DFT results

Within HSE12, a neutral germanium vacancy (6-fold site) in Nb10Ge7 (No. 162) (supercell size: 34 atoms) is found to have an average DOS within approximately ±0.4 eV of the Fermi level of 0.430 states/eV per atom.
BaGaGeH (No. 156) was studied in HSE, where its computed E_g^dir equals 0.832 eV.
A neutral iridium vacancy in CrIr2Rh (No. 139) (supercell size: 32 atoms) was studied in PBEsol+DMFT, where its largest persistent d-electron local moment in the paramagnet equals 1.521 μB and its largest instantaneous d-electron local moment equals 2.543 μB.
NbNi2 (No. 139) was studied in WC, where its average DOS within approximately ±0.2 eV of the Fermi level equals 0.586 states/eV per atom and its Fermi velocity averaged over the Fermi surface equals 3.398 10⁵ m/s.
the CrFeSb4(110) surface (No. 10) (thickness t = 5.5 Å) was studied in PBEsol+SOC, where its work function equals 4.20 eV.
Within optB88-vdW, Zr3Mo3N4 (No. 155) is found to have an average DOS within approximately ±0.4 eV of the Fermi level of 0.517 states/eV per atom.
Within HSE, the Cd3ZnS2Te2(11-20) surface (No. 156) (thickness t = 6.4 Å) is found to have a conduction band minimum below the vacuum level of 3.54 eV.
Within r²SCAN, the epsilon-Au3In(001) surface (thickness t = 20.5 Å) is found to have a work function of 4.64 eV.
Within SOGGA, HfAuIn (I4/mmm) (remark: doubtful: it includes the strain energy of another functional's geometry) is found to have a heat of formation of -0.36 eV/atom.
Within HSE, LiSb3O4Cl2 (No. 38) is found to have a volume of 16.5 Å3/atom.
CoV2S4 (C2/m) was studied in GGA-PBEsol, where its mean separation ⟨d⟩ between vanadium and its 6 closest neighbors equals 2.353 angstrom.
the Sc6PtTe2(10-10) surface (No. 189) (thickness t = 13.4 Å) was studied in HSE, where its work function equals 3.32 eV.
Within N12, NaAg3Te4O14 (C2/m) (remark: doubtful: it includes the strain energy of another functional's geometry) is found to have an enthalpy of mixing ΔH_mix from the Imma end members Ag2Te2O7 and Na2Te2O7 of -1.907 meV per atom.
The (100) surface of WTiO4 (P21212) (9.3 Å film) was studied in HSE (remark: doubtful: this k-mesh is coarse for a metal), where its conduction band minimum below the vacuum level equals 5.15 eV.
Within HSE, the (010) surface of MgCd3S3Se (Cm) (8.3 Å film) is found to have a conduction band minimum below the vacuum level of 3.77 eV.
A nitrogen dopant on an oxygen site (4-fold site) in BaSrSe2O8 (No. 148) (12.5% N-doped) was studied in GGA-PBEsol, where its total magnetic moment per cell equals 1 μB and its max. atomic spin moment m_s equals 0.580 μB.
Within r²SCAN, the Ag2InGaSe2Te2(100) surface (No. 5) (thickness t = 15.6 Å) is found to have a computed electronic band gap of 0.40 eV.
Within MS0, the Bi2SSe2(001) surface (No. 62) (thickness t = 17.3 Å) is found to have an IP of 5.41 eV.
Within HISS, Hf3Ta2S5Se5 (P3m1) is found to have an average DOS within approximately ±0.4 eV of the Fermi level of 0.256 states/eV per atom.
SnGeSiO6 (No. 149) was studied in r²SCAN-L, where its electron effective mass m* equals 0.28 m_e.
Within GFN1-xTB (tight binding), Al6P5As (C222) is found to have a bulk modulus K of 69 GPa.
Within HISS, the (010) surface of BaAu2SnS4 (I222) (3.8 Å film) is found to have a computed electronic band gap of 3.27 eV.
the cuprous oxide(101) surface (No. 96) (thickness t = 10.5 Å) was studied in BEEF-vdW (remark: doubtful: the cells may differ in a second way, such as a distortion that only some of them made, so their differences needn't come from the stated change), where its conduction band minimum below the vacuum level equals 4.96 eV. As measured, Cu2O (cuprite, Pn-3m) has an electron affinity of 3.1 eV (300 K, approximate).
Neutral silver on the antimony site in RbNaAgSb (No. 11) (pure-element reservoirs, 32-atom supercell) was studied in SevenNet-l3i5+D3(BJ) (machine-learned potential), where its energy of formation equals 1.81 eV.
Within GGA-PBEsol, Ag3Cu2 (P4mm) is found to have an average DOS within approximately ±0.2 eV of the Fermi level of 0.299 states/eV per atom.
Within PET-MAD-S 1.6 (machine-learned potential), Al21Si2P10As9 (No. 143) (dopants far apart) is found to have a pair interaction energy (negative = attractive) of 0.082 eV.
Within r²SCAN, the Ag2HgGeSe2Te2(110) surface (No. 42) (thickness t = 15.3 Å) is found to have a specific surface energy of 0.23 J/m2.
An iodine dopant on a selenium site (site 3 of 3) in CdZn2Se3 (No. 9) (1 in every 18 substituted) was studied in HSE (remark: doubtful), where its ΔE_sub equals 1.98 eV.
the Rh2B(010) surface (No. 62) (thickness t = 3.8 Å) was studied in HISS+SOC, where its work function equals 4.75 eV.
the Eu5Pd2(001) surface (No. 15) (thickness t = 7.6 Å) was studied in GGA-PBEsol, where its specific surface energy equals 0.83 J/m2.
the W2Al5(100) surface (No. 127) (thickness t = 13.7 Å) was studied in r²SCAN, where its specific surface energy equals 2.22 J/m2.
O substituting for P in AgCu5P (P4/mmm) (1 in 4) was studied in HSE, where its ΔE_sub equals 0.63 eV.